DFT results

formula  symmetry  system  method  result
Sr4Pd2Au  R3m  R3m order with 75% unlike pairs  DFT (r2SCAN)  formation energy from the elements -0.56 eV/atom
PdCo₂PtSn₂  P3m1  -  PET-OMat-S (machine-learned potential)  V/N 15.9 Å^3/atom